DFT results

With HSE06, we obtain for Na on Ga's site in wurtzite GaN (space group P63mc) (net spin 2 μB at charge 0 and 1 μB at charge -1) a mass-weighted displacement ΔQ between the charge states (0/-1) of 1.67 amu^½ Å and a largest displacement of an atom between the charge states (0/-1) of 0.11 Å.
With r²SCAN ΔSCF, we obtain for an In atom (with a share of the trapped electrons; neighbours O at 2.09, 2.13, 2.21 and 2.22 Å; nearest metal In at 2.84 Å; 2.54 Å from the defect) at interstitial H (charge -1; as a hydroxyl; nearest metals Ga at 2.4 Å, In at 2.5 Å, In at 2.6 Å, Zn at 2.7 Å and In at 3.0 Å) in non-crystalline In–Ga–Zn oxide with [In]:[Ga]:[Zn] = 2:1:1 (remark: not checked against measurements; a learned potential made the glass; it may ionize in a larger cell; metals trap two of the electrons, and in HSE06 such forms are almost never as stable as charge +1; without the cell's charged background, about 0.2 eV higher per unit of positive charge) a core-level In 3d binding-energy shift (relative to its element's mean in the defect-free film) of -0.12 eV.
Calculations on W substituting for In (WIn) in InGaZnO$_4$ (indium gallium zinc oxide) (space group P2/m, No. 10) (ordered cation arrangement, at the In site with 6 O nearest neighbours, mean distance 2.19 Å, net magnetization 0 μB in charge state +3 and 1 μB in charge state +2) with r²SCAN + one-dimensional multiphonon theory with HSE06 coupling (remark: from an extrapolated curve; near or past the s-wave limit, so it only shows fast capture; such values missed their lab check badly, and real capture can be far faster) yield a direct multiphonon capture cross-section at 300 K (electron capture at charge +3) of 6.6e-14 cm².
Calculations on the gas-phase reaction MoOBr4 + NH3 → MoOBr3(NH2) + HBr with ωB97M-V (remark: not checked against measurements; the program warned about an electronic state; the barrier from the reactants' complex may be much higher) yield an activation enthalpy at 298 K (one step, from separated reactants) of 49.6 kJ/mol, a Gibbs energy of activation at 298 K and 1 bar (one step, from separated reactants) of 94 kJ/mol, a Gibbs energy of activation at 500 K and 1 bar (one step, from separated reactants) of 126 kJ/mol, a Gibbs energy of activation at 700 K and 1 bar (one step, from separated reactants) of 157 kJ/mol and an activation entropy at 298 K and 1 bar (one step, from separated reactants) of -150 J/(mol K).
With HSE06 on r²SCAN geometries, we obtain for an O atom (bonded to 2 In and 1 Zn; 3.21 Å from the defect) at an O vacancy (charge +2; the missing O was bonded to 2 In and 2 Zn; nearest metals Zn at 2.2 Å, In at 2.4 Å, In at 2.5 Å, Zn at 2.7 Å and Ga at 3.4 Å) in non-crystalline In–Ga–Zn oxide with [In]:[Ga]:[Zn] = 3:1:1 (remark: such values missed their lab check; a learned potential made the glass) a quadrupole coupling C_Q of ¹⁷O of 4.44 MHz.
Calculations on a bilayer of α-In2Se3-type In2S3 (fourfold side up) on α-In2Se3-type In2S3 (fourfold side down) sliding from AbBcA BcAaB to AbBcA CaBbC stacking (sites lettered from the bottom, anions in capitals) with LDA (remark: not checked against measurements) yield a lattice constant (fixed at the lone layer's) of 3.824 Å and a peak interlayer shear stress (out of AbBcA BcAaB stacking) of 450 MPa.
Calculations on the surface reaction BH$_3$* → BH$_2$* + H* over Ru(0001) in the presence of 2.5 adsorbed acac groups per nm² (1.59 nm² cell, acac: acetylacetonate) with r²SCAN+rVV10//rev-vdW-DF2 (remark: the same calculation in rev-vdW-DF2 missed its lab check on clean surfaces' barriers; the clean surface's cell may differ in width; the top lies below the separated reactants or products) yield an energy of the transition state less that on the clean surface, both relative to the gas of 0.27 eV.
Calculations on Si-terminated IrSi(011) slab (axes b < a < c) carrying adsorbed NO with rev-vdW-DF2 (remark: this method missed its lab check on binding energies) yield a harmonic free energy of adsorption at 10 Pa (200 °C) of -0.33 eV, a harmonic free energy of adsorption at 10 Pa (300 °C) of -0.07 eV and a harmonic free energy of adsorption at 10 Pa (400 °C) of 0.18 eV.
With transition-state theory on r²SCAN+rVV10, we obtain for tetrakis(ethylmethylamido)hafnium adsorbed on a full inhibitor layer of butanal (bound by butanal → C4H8O*; 0.9 per nm²) on amorphous Si$_3$N$_4$ surface with 4.3 NH$_2$ nm⁻² and 4.3 NH nm⁻² (1.16 nm² periodic slab model) (remark: not checked against measurements; crowded by its periodic images; one patch of a glass that a learned potential made; the slab has a lower form; with estimated vibrations) a Arrhenius activation energy of molecular desorption (250 °C) of 1.19 eV, a log10 of the prefactor of molecular desorption in s⁻¹ (250 °C) of 20.4, a log10 of the rate constant of molecular desorption in s⁻¹ (150 °C) of 6.3, a log10 of the rate constant of molecular desorption in s⁻¹ (250 °C) of 9.0 and a log10 of the rate constant of molecular desorption in s⁻¹ (350 °C) of 10.8.
With r²SCAN on HSE06 geometries, we obtain for a H interstitial ($\mathrm{H_{i}}$) in AlN (aluminum nitride) (charge 0, spin 1/2, about C3v symmetry, nucleus: N with 4 Al at 1.88 to 1.92 Å and 1 H at 2.11 Å, 2.11 Å from the atom with the most spin, mean of 3 alike) (remark: this charge is never the stable one; in a test radical the isotropic part was over 25% off the all-electron value) an isotropic ¹⁴N hyperfine coupling a of 14.6 MHz and an axial ¹⁴N hyperfine coupling b (A∥ = a + 2b) of 3.72 MHz.
With ωB97M-V//ωB97X-D3(BJ), we obtain for the gas-phase dissociation MoO2ClI⁺ → MoO2Cl + I⁺ (remark: not checked against measurements; includes a large, rough spin-orbit shift) a dissociation energy at 0 K of 2.95 eV.
Calculations on gaseous MoMeCl⁻ (sextet, anion of: chloro(methyl)molybdenum) with PBE0-D3(BJ)//ωB97X-D3(BJ) yield an electronic energy of the quartet relative to the sextet of 0.76 eV.
With r²SCAN, we obtain for dissolved W in TiN (space group Fm-3m) (rich limits set by the pure elements or spontaneous vacancies, ignoring other compounds) (remark: not checked against measurements) an equilibrium activation energy of diffusion as an interstitial, from its most stable site (Ti-rich) of 10.20 eV and an equilibrium activation energy of diffusion as an interstitial, from its most stable site (N-rich) of 12.41 eV.
Calculations on interstitial O next to interstitial O in monoclinic ZrO2 (space group P21/c) (charge -2, atom: O with 3 Zr at 2.08 to 2.28 Å and 4 O at 2.40 to 2.62 Å, 2.4 Å from the defect) with r²SCAN ΔSCF (remark: such values missed their lab check) yield a core-level O 1s binding-energy shift (relative to the same site in the perfect crystal) of -0.92 eV, a core-level O 1s binding-energy shift (relative to the mean over O's sites in the perfect crystal) of -1.15 eV, an initial-state part of the O 1s shift (relative to the same site in the perfect crystal) of -0.77 eV and a final-state (screening) part of the O 1s shift (relative to the same site in the perfect crystal) of -0.15 eV.
With r²SCAN on r²SCAN+rVV10 geometries, we obtain for an isolated slab with 6 metal-atom layers built from bulk ferroelectric Pca21 Hf$_{0.5}$Zr$_{0.5}$O$_2$ in the (001) orientation (polar axis along c, alternating Hf/Zr layers, uptake of 4 H$_2$O per 26 Å² on each face, face polarity labels taken from the as-cut slab) (remark: the same calculation in r2SCAN+rVV10 missed its lab check; the film left that phase as it relaxed, and what it became depends on the search; rough, as the bare film leaves this phase) an energy change from the bare film (per H2O taken up, negative if favorable) of -1.059 eV.
Calculations on the reaction O-H* + GaEt3 → O-GaEt2* + C2H6 (first ligand exchange) on hydroxylated rutile SnO2(110), with 4.7 terminal OH and 4.7 bridging OH per nm² (1.29 nm² cell) with r²SCAN+rVV10 (remark: other bonds change too; sensitive to the slab's thickness) yield a zero-point correction to the activation barrier (from the adsorbed state) of -0.11 eV, a zero-point correction to the transition-state energy (relative to the separated reactants) of -0.10 eV and a zero-point correction to the reaction energy (from the separated reactants to the separated products) of 0.04 eV.
Calculations on polar orthorhombic (Pca21) Hf0.5Zr0.5O2 with Ge on 9.38% of the cation sites (stress-free, one quasi-random Zr15Hf14Ge3O64 cell, single domain, axis 1 the long one and 3 along the polarization as counted from fluorite) with PBEsol (remark: not checked against measurements) yield a piezoelectric constant e33 of -1.76 C/m², a piezoelectric constant e31 of -2.45 C/m², a piezoelectric constant e32 of -1.73 C/m², a piezoelectric constant e15 of -0.47 C/m² and a piezoelectric constant e24 of 1.03 C/m².
With r²SCAN+rVV10//rev-vdW-DF2, we obtain for the reaction CH3CH2C(C)O* → CH3CHC(C)O* + H* on Mo(321) (remark: not checked against measurements) a reaction energy (each species adsorbed separately) of -0.33 eV.
With ωB97M-V//ωB97X-D3(BJ), we obtain for the reaction FeBr(CO)$_4$(g) + e⁻ → Fe(CO)$_4$⁻(g) + Br(g) (remark: not checked against measurements) a thermochemical threshold energy at 0 K of 0.77 eV.
With r²SCAN+rVV10, we obtain for the etch step (*O)SiF3 + HCl(g) → *OH + SiClF3(g) (HCl breaking the last Si-O back bond; once the site has reacted with 1 HF) on a-SiO$_2$ with F at an areal density of 4.1 × 10¹⁴ cm⁻² (at the silicon atom originally bound to fluorine at 1.56, 1.57 and 1.57 Å and to oxygen at 1.61 Å, with the 1.61 Å bond being cleaved, 1.45 nm² slab model) (remark: not checked against measurements; one patch of a glass that a learned potential made; one site of one small amorphous model; the surface is metastable, as it has a lower form) an adsorption energy before reaction (negative if bound) of -0.19 eV, a reaction energy (from the separated reactants to the separated products) of 0.29 eV, a reaction energy (from the separated reactants to the adsorbed products, before desorption) of -0.09 eV and a desorption energy of the gaseous product of 0.38 eV.
Calculations on a single H atom inserted into amorphous Ti$_{42}$Si$_8$N$_{50}$ (in one cell, at the highest saddle of the easiest endless path, with nearby atoms N 1.51, Ti 1.88, Si 1.94 Å away, without zero-point energy) with RPBE on rescaled r²SCAN geometries (remark: not checked against measurements; for H in metallic glasses such barriers are mostly above the measured ones; a learned potential made the glass) yield an activation energy of permeation (per atom, from H2 gas) of 0.98 eV.
With LDA on r²SCAN geometries, we obtain for the double Shockley stacking fault (5,1) on (0001) in SiC (space group P63mc) (6H polytype, Zhdanov numbers counted towards the Si face) (remark: not checked against measurements) a fault energy of 24.7 mJ/m².
With RPBE//rev-vdW-DF2, we obtain for the OH adlayer on the Al-terminated Al$_3$Ti(110) surface (periodic surface cell of 1.4 square nanometres) (remark: not checked against measurements; the surface itself rearranges; at best metastable in rev-vdW-DF2; may be far too high, as forms that rebuild the surface were set aside) a mean formation energy per adsorbate (17.1 per nm², against H2O(g) and H2(g)) of -0.79 eV.
With r²SCAN+rVV10//rev-vdW-DF2, we obtain for Cu(hfac)(vtms) adsorbed on Al-terminated θ-CuAl2(001) precovered with 5.5 CH3 per nm² (1.83 nm² cell, hfac: hexafluoroacetylacetonate, vtms: vinyltrimethylsilane, SiC5H12) (remark: the same calculation in rev-vdW-DF2 missed its lab check on clean surfaces; the surface itself rearranges; the layer rearranges into a higher form than its reference, and a lower one may exist; it may split as it lands) an adsorption energy (negative if bound) of -2.54 eV and a change in adsorption energy from the clean surface (positive if weaker) of 1.01 eV.
With rev-vdW-DF2//r²SCAN+rVV10, we obtain for the reaction BuPO3H2 → C4H10O3P* + H* (by C-H scission; BuPO3H2 = butylphosphonic acid) on Pt(111) (clean surface) (1.07 nm² periodic slab model) (remark: r2SCAN+rVV10 missed its lab check on barriers; its electronic state is in doubt) an activation barrier (from the adsorbed state) of 0.96 eV and a transition-state energy (relative to the separated reactants) of -0.31 eV.
With r²SCAN + spin-orbit coupling + Boltzmann transport with a constant relaxation time, we obtain for Ca2Pd2Ag (space group Immm) (r2SCAN structure, axes a < b < c) (remark: the same calculation in r2SCAN missed its lab check on Hall coefficients for a constant mean free path) an ordinary weak-field Hall coefficient at 295 K (negative if electron-like) (field along a) of -2.32 ×10⁻¹⁰ m³/C, an ordinary weak-field Hall coefficient at 295 K (negative if electron-like) (field along b) of -4.01 ×10⁻¹⁰ m³/C, an ordinary weak-field Hall coefficient at 295 K (negative if electron-like) (field along c) of -1.26 ×10⁻¹⁰ m³/C and an ordinary weak-field Hall coefficient at 295 K (negative if electron-like) (averaged over directions) of -2.53 ×10⁻¹⁰ m³/C.
With r²SCAN, we obtain for CsCl-type RuAl(110) with 8.0 F atoms per nm², deposited at random and annealed (mean of 2 samples, 101 Å² surface cell) (remark: not checked against measurements) a fraction of reflected electrons that keep their in-plane wavevector of 0.46 and a fraction of electrons reflected into another band of 0.42.
With RPBE//rev-vdW-DF2, we obtain for CH2CCH2 adsorbed on Co(0001) (remark: the same calculation in rev-vdW-DF2 missed its lab check on binding energies; the program warned about an electronic state) a harmonic free energy of adsorption at 10 Pa (200 °C) of 0.62 eV, a harmonic free energy of adsorption at 10 Pa (300 °C) of 0.89 eV and a harmonic free energy of adsorption at 10 Pa (400 °C) of 1.15 eV.
Calculations on the reaction Mo(CO)5* + H2 → Mo(CO)4(H2)* + CO on Si(100)-(2×1), with one H on each dimer atom, carrying the product of Mo(CO)6 → Mo(CO)5* + CO (1.18 nm² cell) with HSE06-D3(BJ)//r²SCAN+rVV10 (remark: not checked against measurements) yield a reaction energy (from the separated reactants to the adsorbed products) of 0.90 eV, a reaction energy (from the separated reactants to the separated products) of 1.03 eV and a desorption energy of the gaseous product of 0.13 eV.
With scalar-relativistic PBE0, we obtain for a pair of neutral Pd atoms in vacuum (lowest electronic state found, relative to the separated-atom limit) (remark: not checked against measurements) an interaction energy (1.4 Å apart) of 35.56 eV, an interaction energy (1.5 Å apart) of 22.12 eV, an interaction energy (1.6 Å apart) of 13.56 eV, an interaction energy (1.8 Å apart) of 4.656 eV, an interaction energy (2 Å apart) of 1.177 eV and an interaction energy (2.2 Å apart) of -0.397 eV.
Calculations on an orthorhombic (Pca2_1) Hf$_{0.5}$Zr$_{0.5}$O$_2$(001) ferroelectric capacitor with W(110) electrodes at zero bias (8 cation planes thick, ordered alloy, bcc W strained to fit the film, abrupt single-domain model, polarization counted from cubic fluorite, with 1 O added for each outermost cation at its top interface, polarized toward the top interface) with r²SCAN+rVV10 (remark: not checked against measurements) yield an out-of-plane zero-field polarization of the structure in the film's middle (counted from cubic fluorite) of 53.3 μC/cm², an electric displacement field in the film's middle of 53.1 μC/cm², an out-of-plane strain in the film's middle (relative to the bulk at the same in-plane lattice) of 0.0 % and a mean out-of-plane polar cation-anion offset in the bulk of 0.29 Å.
With ωB97X-D3(BJ), we obtain for the transition state of the gas-phase protolysis Pt(CH3)2(cod) + N2H4 → Pt(NH2NH)(CH3)(cod) + CH4 (singlet path; cod: 1,5-cyclooctadiene) a H-C distance (forming bond) of 1.42 Å and a H-C Mayer bond order (forming bond) of 0.49.